[the study of a defect (r2SCAN+rVV10, against HSE06's band edges)] orthorhombic bismuth selenochloride (BiSeCl) (space group Pnma, orthorhombic), lead-on-bismuth substitution: defect formation energy (DFE) with EF at the center of the band gap, under defect-favoring growth conditions = 0.67 eV
[the study of a defect (r2SCAN, against HSE06's band edges, with one trapped carrier's self-interaction removed)] tetragonal ordered BeTe0.75Se0.25 (space group I-42m, tetragonal), antimony-on-tellurium substitution: defect formation energy (DFE) with EF at the center of the band gap, under defect-favoring growth conditions = 0.56 eV
[the study of a defect (r2SCAN, against HSE06's band edges, with one trapped carrier's self-interaction removed)] ZnBeSe2 (space group I-42d), P on Se's site: defect formation energy (DFE) with EF at the center of the band gap, under defect-favoring growth conditions = 0.11 eV
[the study of a defect (r2SCAN, against HSE06's band edges)] tetragonal AgCuZnSiTe4 (space group I-4, tetragonal), interstitial hydrogen atom: defect formation energy (DFE) with EF at the center of the band gap, under defect-favoring growth conditions = 1.56 eV
[the study of a defect (r2SCAN, against HSE06's band edges, with one trapped carrier's self-interaction removed)] CsZnScSe3 (space group Cmcm), As on Se's site: defect formation energy (DFE) with EF at the center of the band gap, under defect-favoring growth conditions = 0.31 eV
[the study of a defect (r2SCAN+rVV10, against HSE06's band edges)] Sr3GeO (space group Pnma), interstitial H: defect formation energy (DFE) with EF at the center of the band gap, under defect-favoring growth conditions = 0.98 eV
[the study of a defect (r2SCAN, against HSE06's band edges)] Ca3SnO (space group P63/mmc), interstitial H: defect formation energy (DFE) with EF at the center of the band gap, under defect-favoring growth conditions = 0.59 eV
[the study of a defect (r2SCAN, against HSE06's band edges)] BePo (space group P63mc), interstitial H: defect formation energy (DFE) with EF at the center of the band gap, under defect-favoring growth conditions = 1.12 eV
[the study of a defect (r2SCAN, against HSE06's band edges)] orthorhombic BeSi2CN2 (space group Cmc2_1, orthorhombic), vanadium-on-beryllium substitution: defect formation energy (DFE) with EF at the center of the band gap, under defect-favoring growth conditions = 2.43 eV
[the study of a defect (r2SCAN, against HSE06's band edges, with one trapped carrier's self-interaction removed)] Zn2SnS4 (space group I-4), Cu on Zn's site: defect formation energy (DFE) with EF at the center of the band gap, under defect-favoring growth conditions = 0.43 eV
[the study of a defect (r2SCAN+rVV10, against HSE06's band edges)] Al4BiSb3 (space group I-42m), interstitial H: defect formation energy (DFE) with EF at the center of the band gap, under defect-favoring growth conditions = 1.39 eV
[the study of a defect (r2SCAN, against HSE06's band edges)] Na15Mg4Al7Sn4O30 (space group C2), F on O's site: defect formation energy (DFE) with EF at the center of the band gap, under defect-favoring growth conditions = 0.51 eV
[the study of a defect (r2SCAN+rVV10, against HSE06's band edges)] tetragonal CuGaGeSiP4 (space group I-4, tetragonal), interstitial hydrogen atom: defect formation energy (DFE) with EF at the center of the band gap, under defect-favoring growth conditions = 1.88 eV
[the study of a defect (r2SCAN, against HSE06's band edges)] magnesium metagermanate ilmenite, interstitial chlorine atom: defect formation energy (DFE) with EF at the center of the band gap, under defect-favoring growth conditions = 7.71 eV, Cl_i formation energy (EF at midgap, elemental Cl reference) = 6.51 eV
[the study of a defect (r2SCAN, against HSE06's band edges)] LaSe2 (space group P21/c), interstitial H: defect formation energy (DFE) with EF at the center of the band gap, under defect-favoring growth conditions = 1.70 eV
[the study of a defect (r2SCAN+rVV10, against HSE06's band edges)] monoclinic InAl2Sb3 (space group Cc, monoclinic), interstitial hydrogen atom: defect formation energy (DFE) with EF at the center of the band gap, under defect-favoring growth conditions = 1.65 eV
[the study of a defect (r2SCAN+rVV10, against HSE06's band edges)] rhombohedral Ca2SbI (space group R-3m, rhombohedral), sodium-on-calcium substitution: defect formation energy (DFE) with EF at the center of the band gap, under defect-favoring growth conditions = 0.53 eV
[the study of a defect (r2SCAN+rVV10, against HSE06's band edges, with one trapped carrier's self-interaction removed)] monoclinic K2PbSnBr2Cl4 (space group P2_1/c, monoclinic), sulfur-on-chlorine substitution: defect formation energy (DFE) with EF at the center of the band gap, under defect-favoring growth conditions = -0.02 eV
[the study of a defect (r2SCAN, against HSE06's band edges)] trigonal Be2Al3PN6 (space group P31m, trigonal), interstitial cobalt atom: defect formation energy (DFE) with EF at the center of the band gap, under defect-favoring growth conditions = 4.84 eV, Co_i formation energy (EF at midgap, elemental Co reference) = 4.78 eV
[the study of a defect (r2SCAN, against HSE06's band edges)] monoclinic Ca2HfTiO6 (space group P2_1/c, monoclinic), interstitial copper atom: defect formation energy (DFE) with EF at the center of the band gap, under defect-favoring growth conditions = 2.62 eV, Cu_i formation energy (EF at midgap, elemental Cu reference) = 2.62 eV
[the study of a defect (r2SCAN, against HSE06's band edges)] rhombohedral ordered Hg0.2Cd0.8S (space group R3m, rhombohedral), interstitial hydrogen atom: defect formation energy (DFE) with EF at the center of the band gap, under defect-favoring growth conditions = 0.71 eV
[the study of a defect (r2SCAN, against HSE06's band edges)] Cs3Ta2As4O12Cl (space group P21/m), Ge on As's site: defect formation energy (DFE) with EF at the center of the band gap, under defect-favoring growth conditions = 1.34 eV
[the study of a defect (r2SCAN+rVV10, against HSE06's band edges)] AlTe (space group C2/m), Sb on Te's site: defect formation energy (DFE) with EF at the center of the band gap, under defect-favoring growth conditions = 0.70 eV
[the study of a defect (r2SCAN+rVV10, against HSE06's band edges)] CuMg3AlTe5 (space group C222), Ni on Cu's site: defect formation energy (DFE) with EF at the center of the band gap, under defect-favoring growth conditions = 0.77 eV
[the study of a defect (r2SCAN+rVV10, against HSE06's band edges)] orthorhombic LiB6C (space group Amm2, orthorhombic), interstitial hydrogen atom: defect formation energy (DFE) with EF at the center of the band gap, under defect-favoring growth conditions = 2.01 eV, E_f(H_i⁺, EF = E_VBM) = 0.98 eV
[the study of a defect (r2SCAN+rVV10, against HSE06's band edges)] orthorhombic Li5InTe3 (space group Pnma, orthorhombic), tellurium-site vacancy: defect formation energy (DFE) with EF at the center of the band gap, under defect-favoring growth conditions = 2.48 eV
[the study of a defect (r2SCAN, against HSE06's band edges, with one trapped carrier's self-interaction removed)] orthorhombic beryllium silicon nitride, interstitial copper atom: defect formation energy (DFE) with EF at the center of the band gap, under defect-favoring growth conditions = 6.16 eV, Cu_i formation energy (EF at midgap, elemental Cu reference) = 6.16 eV
[the study of a defect (r2SCAN, against HSE06's band edges)] Cu2ZnSiTeSe3 (space group Cm), Ni on Cu's site: defect formation energy (DFE) with EF at the center of the band gap, under defect-favoring growth conditions = 1.08 eV
[the study of a defect (r2SCAN, against HSE06's band edges)] triclinic Hf7SnO16 (space group P1, triclinic), interstitial hydrogen atom: defect formation energy (DFE) with EF at the center of the band gap, under defect-favoring growth conditions = 0.75 eV
[the study of a defect (r2SCAN+rVV10, against HSE06's band edges)] monoclinic arsenic(II) sulfide (As4S4) (space group C2/c, monoclinic), phosphorus-on-sulfur substitution: defect formation energy (DFE) with EF at the center of the band gap, under defect-favoring growth conditions = 1.07 eV